In-Zn-O in the amorphous phase (In:Zn at. ratio 1:2), O atom (bonded to 1 In and 3 Zn; 2.21 Å from the defect) at interstitial H (charge +1; as a hydroxyl; nearest metals Zn at 2.4 Å, Zn at 2.6 Å, Zn at 2.6 Å, In at 2.7 Å and Zn at 2.8 Å) | HSE06 on r2SCAN geometries (remark: such values missed their lab check; a learned potential made the glass) | ¹⁷O quadrupolar coupling constant C_Q: 2.67 MHz
In-Ga-O in the amorphous phase (In:Ga at. ratio 1:2), O atom (bonded to 2 In and 1 Ga at 1.95 to 2.27 Å), defect-free, melt-quenched sample 1 | HSE06 on r2SCAN geometries (remark: such values missed their lab check; a learned potential made the glass) | ¹⁷O quadrupolar coupling constant C_Q: 5.46 MHz
InGaZnO4 (amorphous, low density, 5.53 g/cm³), O atom (bonded to 2 In and 2 Zn at 1.96 to 2.17 Å), defect-free, melt-quenched sample 1 | r2SCAN with semicore states (remark: such values missed their lab check; a learned potential made the glass) | ¹⁷O quadrupolar coupling constant C_Q: 3.24 MHz
Ga-Zn-O in the amorphous phase (Ga:Zn at. ratio 1:1), O atom (bonded to 4 Zn; 2.89 Å from the defect) at an O vacancy (charge +2; the missing O was bonded to 1 Ga and 3 Zn; nearest metals Ga at 2.5 Å, Zn at 2.6 Å, Zn at 2.7 Å, Zn at 2.8 Å and Ga at 3.6 Å) | r2SCAN meta-GGA (remark: such values missed their lab check; a learned potential made the glass; includes a lasting rearrangement of the glass) | ¹⁷O quadrupolar coupling constant C_Q: 2.66 MHz | asymmetry parameter η of the electric field gradient tensor: 0.72
In-Zn-O in the amorphous phase (In:Zn at. ratio 1:3), O atom (of a hydroxyl; neighbours Zn at 1.97 Å (which has 4 O), Zn at 1.99 Å (5 O), Zn at 2.02 Å (3 O); H at 1.014 Å; 1.01 Å from the defect) at interstitial H (charge -1; as a hydroxyl; nearest metals Zn at 2.2 Å, Zn at 2.3 Å, Zn at 2.4 Å, Zn at 2.6 Å and In at 2.8 Å) | LAK on r2SCAN geometries (remark: such values missed their lab check; a learned potential made the glass; it may ionize in a larger cell; metals trap two of the electrons, and in HSE06 such forms are almost never as stable as charge +1) | ¹⁷O quadrupolar coupling constant C_Q: -3.41 MHz | asymmetry parameter η of the electric field gradient tensor: 0.57
Ga-Zn-O in the amorphous phase (Ga:Zn at. ratio 5:1), O atom (bonded to 3 Ga; 3.83 Å from the defect) at an O vacancy (charge +2; the missing O was bonded to 2 Ga and 1 Zn; nearest metals Ga at 2.0 Å, Zn at 2.4 Å, Ga at 2.9 Å, Ga at 3.0 Å and Ga at 3.1 Å) | HSE06 on r2SCAN geometries (remark: such values missed their lab check; a learned potential made the glass; includes a lasting rearrangement of the glass) | ¹⁷O quadrupolar coupling constant C_Q: 6.10 MHz
a-InGaZnO (In:Ga:Zn = 2:1:1), O atom (bonded to 3 In and 1 Zn; 2.43 Å from the defect) at an O vacancy (charge +2; the missing O was bonded to 3 In and 1 Zn; nearest metals In at 2.2 Å, In at 2.6 Å, Zn at 2.7 Å, In at 2.7 Å and In at 3.3 Å) | LAK on r2SCAN geometries (remark: such values missed their lab check; a learned potential made the glass; includes a lasting rearrangement of the glass) | ¹⁷O quadrupolar coupling constant C_Q: 2.65 MHz
a-InGaZnO (In:Ga:Zn = 1:2:1), O atom (bonded to 2 In, 1 Ga and 1 Zn; 2.84 Å from the defect) at an O vacancy holding one H (charge +1; as H on metal; the missing O was bonded to 3 Ga; nearest metals Ga at 1.7 Å, Ga at 2.7 Å, Zn at 3.2 Å, Ga at 3.3 Å and Zn at 3.5 Å) | LAK on r2SCAN geometries (remark: such values missed their lab check; a learned potential made the glass; the sign means little, as η is near 1) | ¹⁷O quadrupolar coupling constant C_Q: 2.34 MHz
a-InGaZnO (In:Ga:Zn = 1:1:2), O atom (bonded to 1 In, 2 Ga and 1 Zn at 1.87 to 2.22 Å), defect-free, melt-quenched sample 3 | HSE06 on r2SCAN geometries (remark: such values missed their lab check; a learned potential made the glass; the sign means little, as η is near 1) | ¹⁷O quadrupolar coupling constant C_Q: -2.36 MHz
amorphous In-Ga-Zn oxide (In:Ga:Zn = 5:1:6), O atom (of a hydroxyl; neighbours In at 2.13 Å (which has 5 O), In at 2.21 Å (5 O), In at 2.47 Å (6 O); H at 1.006 Å; 1.01 Å from the defect) at an O vacancy holding two H (charge +2; as one H on metal and a hydroxyl; the missing O was bonded to 3 In; nearest metals In at 2.0 Å, In at 2.3 Å, In at 2.6 Å, In at 2.9 Å and In at 3.3 Å) | HSE06 on r2SCAN geometries (remark: such values missed their lab check; a learned potential made the glass; the sign means little, as η is near 1) | ¹⁷O quadrupolar coupling constant C_Q: -3.77 MHz | asymmetry parameter η of the electric field gradient tensor: 1
amorphous In-Ga-Zn oxide (In:Ga:Zn = 3:1:2), O atom (bonded to 2 In, 1 Ga and 1 Zn at 1.86 to 2.24 Å), defect-free, quenched sample 1 | r2SCAN meta-GGA (remark: such values missed their lab check; a learned potential made the glass) | ¹⁷O quadrupolar coupling constant C_Q: 1.48 MHz | asymmetry parameter η of the electric field gradient tensor: 0.58
a-InGaZnO (In:Ga:Zn = 5:1:3), O atom (bonded to 2 In, 1 Ga and 1 Zn; 2.96 Å from the defect) at an O vacancy (charge 0; the missing O was bonded to 1 Ga and 2 Zn; nearest metals Ga at 1.6 Å, Zn at 1.7 Å, Zn at 1.7 Å, Zn at 3.0 Å and Zn at 3.2 Å) | LAK on r2SCAN geometries (remark: such values missed their lab check; a learned potential made the glass) | ¹⁷O quadrupolar coupling constant C_Q: 1.71 MHz
a-InGaZnO (In:Ga:Zn = 2:1:2), O atom (bonded to 1 In, 1 Ga and 1 Zn; 2.53 Å from the defect) at an O vacancy (charge 0; the missing O was bonded to 2 Ga and 1 Zn; nearest metals Ga at 1.4 Å, Ga at 1.7 Å, Zn at 2.0 Å, Zn at 3.0 Å and In at 3.2 Å) | LAK on r2SCAN geometries (remark: such values missed their lab check; a learned potential made the glass) | ¹⁷O quadrupolar coupling constant C_Q: 4.49 MHz
a-Ga2O3, O atom (bonded to 3 Ga; 3.84 Å from the defect) at interstitial H (charge -1; as a hydroxyl; nearest metals Ga at 2.4 Å, Ga at 2.7 Å, Ga at 3.6 Å, Ga at 3.7 Å and Ga at 3.7 Å) | HSE06 on r2SCAN geometries (remark: such values missed their lab check; a learned potential made the glass; metals trap two of the electrons, and in HSE06 such forms are almost never as stable as charge +1) | ¹⁷O quadrupolar coupling constant C_Q: 5.52 MHz
amorphous In-Ga oxide (In:Ga = 1:5), O atom (bonded to 1 In and 2 Ga at 1.84 to 2.15 Å), defect-free, quenched sample 2 | LAK on r2SCAN geometries (remark: such values missed their lab check; a learned potential made the glass) | ¹⁷O quadrupolar coupling constant C_Q: 4.26 MHz
In-Ga-O in the amorphous phase (In:Ga at. ratio 3:1), O atom (bonded to 1 In and 2 Ga at 1.85 to 2.19 Å), defect-free, melt-quenched sample 4 | HSE06 on r2SCAN geometries (remark: such values missed their lab check; a learned potential made the glass) | ¹⁷O quadrupolar coupling constant C_Q: -5.00 MHz
amorphous In-Ga-Zn oxide (In:Ga:Zn = 10:1:1), O atom (bonded to 2 In and 2 Zn; 2.37 Å from the defect) at an O vacancy holding one H (charge -1; as H on metal; the missing O was bonded to 4 In; nearest metals In at 2.2 Å, In at 2.4 Å, In at 2.5 Å, In at 2.6 Å and In at 2.6 Å) | HSE06 on r2SCAN geometries (remark: such values missed their lab check; a learned potential made the glass; it may ionize in a larger cell; metals trap two of the electrons, and in HSE06 such forms are almost never as stable as charge +1) | ¹⁷O quadrupolar coupling constant C_Q: 2.48 MHz
amorphous In-Ga-Zn oxide (In:Ga:Zn = 1:1:4), O atom (bonded to 2 In and 1 Zn; to 2 In and 2 Zn without the defect; 2.98 Å from the defect) at an O vacancy (charge 0; the missing O was bonded to 1 In and 3 Zn; nearest metals Zn at 1.5 Å, Zn at 1.7 Å, Zn at 1.8 Å, In at 2.3 Å and Zn at 3.3 Å) | HSE06 on r2SCAN geometries (remark: such values missed their lab check; a learned potential made the glass) | ¹⁷O quadrupolar coupling constant C_Q: -3.14 MHz
amorphous In-Ga-Zn oxide (In:Ga:Zn = 2:2:1), O atom (bonded to 3 In at 2.01 to 2.13 Å), defect-free, quenched sample 1 | LAK on r2SCAN geometries (remark: such values missed their lab check; a learned potential made the glass) | ¹⁷O quadrupolar coupling constant C_Q: 4.25 MHz
a-In2O3, O atom (bonded to 3 In; 2.65 Å from the defect) at interstitial H (charge +1; as a hydroxyl; nearest metals In at 2.6 Å, In at 2.6 Å, In at 2.7 Å, In at 3.1 Å and In at 3.3 Å) | r2SCAN meta-GGA (remark: such values missed their lab check; a learned potential made the glass) | ¹⁷O quadrupolar coupling constant C_Q: 4.96 MHz | asymmetry parameter η of the electric field gradient tensor: 0.69
In-Ga-O in the amorphous phase (In:Ga at. ratio 2:1), O atom (bonded to 4 In at 2.07 to 2.18 Å), defect-free, melt-quenched sample 1 | r2SCAN meta-GGA (remark: such values missed their lab check; a learned potential made the glass) | ¹⁷O quadrupolar coupling constant C_Q: -2.42 MHz | asymmetry parameter η of the electric field gradient tensor: 0.20
In-Zn-O in the amorphous phase (In:Zn at. ratio 1:5), O atom (bonded to 1 In and 3 Zn; 2.84 Å from the defect) at an O vacancy (charge 0; the missing O was bonded to 4 Zn; nearest metals Zn at 1.7 Å, Zn at 1.9 Å, Zn at 2.1 Å, Zn at 2.8 Å and Zn at 2.9 Å) | HSE06 on r2SCAN geometries (remark: such values missed their lab check; a learned potential made the glass; it may ionize in a larger cell) | ¹⁷O quadrupolar coupling constant C_Q: -1.36 MHz
a-InGaZnO (In:Ga:Zn = 3:1:1), O atom (bonded to 3 In and 1 Ga; 3.04 Å from the defect) at interstitial H (charge +1; as a hydroxyl; nearest metals In at 2.6 Å, In at 2.6 Å, In at 2.8 Å, In at 2.9 Å and In at 3.1 Å) | r2SCAN meta-GGA (remark: such values missed their lab check; a learned potential made the glass) | ¹⁷O quadrupolar coupling constant C_Q: 2.75 MHz | asymmetry parameter η of the electric field gradient tensor: 0.50
amorphous In-Ga-Zn oxide (In:Ga:Zn = 1:3:6), O atom (bonded to 1 Ga and 2 Zn; 2.92 Å from the defect) at an O vacancy (charge 0; the missing O was bonded to 1 Ga and 3 Zn; nearest metals Zn at 1.4 Å, Zn at 1.6 Å, Zn at 2.0 Å, Ga at 2.5 Å and Zn at 2.9 Å) | LAK on r2SCAN geometries (remark: such values missed their lab check; a learned potential made the glass) | ¹⁷O quadrupolar coupling constant C_Q: 5.11 MHz